Computed values

1. pair of neutral I and Hf atoms in vacuum, lowest-lying state found, unrestricted orbitals: scalar-relativistic r2SCAN net number of unpaired electrons at 0.5 Å 1, net number of unpaired electrons at 0.6 Å 1, net number of unpaired electrons at 0.7 Å 1, net number of unpaired electrons at 0.8 Å 1, net number of unpaired electrons at 0.9 Å 1, net number of unpaired electrons at 1 Å 1
2. pair of neutral Na and Lu atoms in vacuum, lowest-lying state found, unrestricted orbitals: scalar-relativistic r2SCAN (remark: spin-contaminated, so the true ground state's may differ) net number of unpaired electrons at 0.8 Å 0.00, net number of unpaired electrons at 0.9 Å 0.00, net number of unpaired electrons at 1 Å 0.00, net number of unpaired electrons at 1.1 Å 0.00, net number of unpaired electrons at 1.2 Å 0.00, net number of unpaired electrons at 1.3 Å 0.00
3. an isolated pair of neutral Be and Cr atoms, lowest electronic state found, spin-unrestricted: scalar-relativistic MP2 (remark: unlike r2SCAN's) net number of unpaired electrons at 0.45 Å 2, net number of unpaired electrons at 0.5 Å 2, net number of unpaired electrons at 0.6 Å 2, net number of unpaired electrons at 0.7 Å 2, net number of unpaired electrons at 0.8 Å 2, net number of unpaired electrons at 0.9 Å 2
4. pair of neutral H and Cs atoms in vacuum, lowest-lying state found, unrestricted orbitals: scalar-relativistic Hartree-Fock (remark: unlike r2SCAN's) net number of unpaired electrons at 0.2 Å 0.00, net number of unpaired electrons at 0.25 Å 2, net number of unpaired electrons at 0.7 Å 2, net number of unpaired electrons at 0.8 Å 2, net number of unpaired electrons at 1.2 Å 2
5. pair of neutral S and Mo atoms in vacuum, lowest-lying state found, unrestricted orbitals: scalar-relativistic CCSD(T) (remark: unlike r2SCAN's) net number of unpaired electrons at 1.4 Å 2, net number of unpaired electrons at 1.5 Å 2, net number of unpaired electrons at 1.6 Å 2
6. pair of neutral Li and Hf atoms in vacuum, lowest-lying state found, unrestricted orbitals: scalar-relativistic r2SCAN net number of unpaired electrons at 0.9 Å 1, net number of unpaired electrons at 1 Å 1, net number of unpaired electrons at 1.1 Å 1, net number of unpaired electrons at 1.2 Å 1, net number of unpaired electrons at 1.3 Å 1, net number of unpaired electrons at 1.4 Å 1
7. an isolated pair of neutral Cu and Ge atoms, lowest electronic state found, spin-unrestricted: scalar-relativistic r2SCAN net number of unpaired electrons at 0.25 Å 1, net number of unpaired electrons at 0.3 Å 1, net number of unpaired electrons at 0.35 Å 3, net number of unpaired electrons at 0.4 Å 3, net number of unpaired electrons at 0.45 Å 1, net number of unpaired electrons at 0.5 Å 3
8. pair of neutral Ne and Re atoms in vacuum, lowest-lying state found, unrestricted orbitals: scalar-relativistic ωB97M-V (remark: unlike r2SCAN's) net number of unpaired electrons at 0.6 Å 1, net number of unpaired electrons at 1.2 Å 1, net number of unpaired electrons at 1.6 Å 5
9. pair of neutral Li and Nb atoms in vacuum, lowest-lying state found, unrestricted orbitals: scalar-relativistic r2SCAN net number of unpaired electrons at 0.1 Å 4, net number of unpaired electrons at 0.125 Å 4, net number of unpaired electrons at 0.15 Å 4, net number of unpaired electrons at 0.2 Å 4, net number of unpaired electrons at 0.25 Å 4, net number of unpaired electrons at 0.3 Å 2
10. pair of neutral V and Rh atoms in vacuum, lowest-lying state found, unrestricted orbitals: scalar-relativistic r2SCAN net number of unpaired electrons at 0.25 Å 0.00, net number of unpaired electrons at 0.3 Å 0.00, net number of unpaired electrons at 0.35 Å 0.00, net number of unpaired electrons at 0.4 Å 0.00, net number of unpaired electrons at 0.45 Å 0.00, net number of unpaired electrons at 0.5 Å 2
11. pair of neutral Li and Ti atoms in vacuum, lowest-lying state found, unrestricted orbitals: scalar-relativistic LDA (remark: unlike r2SCAN's) net number of unpaired electrons at 0.125 Å 1, net number of unpaired electrons at 1.1 Å 1, net number of unpaired electrons at 1.2 Å 1, net number of unpaired electrons at 1.3 Å 1
12. an isolated pair of neutral Ti and In atoms, lowest electronic state found, spin-unrestricted: scalar-relativistic ωB97M-V (remark: unlike r2SCAN's) net number of unpaired electrons at 0.6 Å 1, net number of unpaired electrons at 1.1 Å 3, net number of unpaired electrons at 1.5 Å 1, net number of unpaired electrons at 1.6 Å 1, net number of unpaired electrons at 2.4 Å 3
13. pair of neutral Nb and Tc atoms in vacuum, lowest-lying state found, unrestricted orbitals: scalar-relativistic r2SCAN (remark: spin-contaminated, so the true ground state's may differ) net number of unpaired electrons at 0.4 Å 0.00, net number of unpaired electrons at 0.8 Å 0.00, net number of unpaired electrons at 1.1 Å 0.00, net number of unpaired electrons at 1.2 Å 0.00, net number of unpaired electrons at 1.3 Å 0.00, net number of unpaired electrons at 1.4 Å 0.00
14. pair of neutral As and I atoms in vacuum, lowest-lying state found, unrestricted orbitals: scalar-relativistic PBE0 (remark: unlike r2SCAN's) net number of unpaired electrons at 0.35 Å 2, net number of unpaired electrons at 0.4 Å 2, net number of unpaired electrons at 0.45 Å 4
15. pair of neutral Co and Pd atoms in vacuum, lowest-lying state found, unrestricted orbitals: scalar-relativistic r2SCAN net number of unpaired electrons at 1.3 Å 3, net number of unpaired electrons at 1.4 Å 3, net number of unpaired electrons at 1.5 Å 3, net number of unpaired electrons at 1.6 Å 3, net number of unpaired electrons at 1.8 Å 3, net number of unpaired electrons at 2 Å 3
16. an isolated pair of neutral Br and Tc atoms, lowest electronic state found, spin-unrestricted: scalar-relativistic MP2 (remark: unlike r2SCAN's) net number of unpaired electrons at 1.5 Å 0.00
17. pair of neutral Br and Nb atoms in vacuum, lowest-lying state found, unrestricted orbitals: scalar-relativistic r2SCAN net number of unpaired electrons at 0.8 Å 0.00, net number of unpaired electrons at 0.9 Å 0.00, net number of unpaired electrons at 1 Å 0.00, net number of unpaired electrons at 1.1 Å 0.00, net number of unpaired electrons at 1.2 Å 2, net number of unpaired electrons at 1.8 Å 4
18. an isolated pair of neutral Mg and Ba atoms, lowest electronic state found, spin-unrestricted: scalar-relativistic PBE0 (remark: unlike r2SCAN's) net number of unpaired electrons at 1 Å 2, net number of unpaired electrons at 3.25 Å 0.00
19. pair of neutral Zn and Mo atoms in vacuum, lowest-lying state found, unrestricted orbitals: scalar-relativistic ωB97M-V (remark: unlike r2SCAN's) net number of unpaired electrons at 1.5 Å 2, net number of unpaired electrons at 1.8 Å 4
20. pair of neutral H and Ba atoms in vacuum, lowest-lying state found, unrestricted orbitals: scalar-relativistic r2SCAN net number of unpaired electrons at 0.05 Å 3, net number of unpaired electrons at 0.07 Å 3, net number of unpaired electrons at 0.2 Å 1, net number of unpaired electrons at 0.25 Å 1, net number of unpaired electrons at 0.3 Å 1, net number of unpaired electrons at 0.35 Å 1
21. pair of neutral Ag and Sb atoms in vacuum, lowest-lying state found, unrestricted orbitals: scalar-relativistic ωB97M-V (remark: unlike r2SCAN's) net number of unpaired electrons at 0.5 Å 2
22. pair of neutral Ni and Rh atoms in vacuum, lowest-lying state found, unrestricted orbitals: scalar-relativistic CCSD(T) (remark: unlike r2SCAN's) net number of unpaired electrons at 1.2 Å 3
23. pair of neutral Na and Fe atoms in vacuum, lowest-lying state found, unrestricted orbitals: scalar-relativistic r2SCAN net number of unpaired electrons at 1.6 Å 3, net number of unpaired electrons at 1.8 Å 3, net number of unpaired electrons at 2 Å 3
24. pair of neutral K and Te atoms in vacuum, lowest-lying state found, unrestricted orbitals: scalar-relativistic r2SCAN net number of unpaired electrons at 0.3 Å 3, net number of unpaired electrons at 0.35 Å 3, net number of unpaired electrons at 0.4 Å 1, net number of unpaired electrons at 0.45 Å 1, net number of unpaired electrons at 0.5 Å 3, net number of unpaired electrons at 0.6 Å 3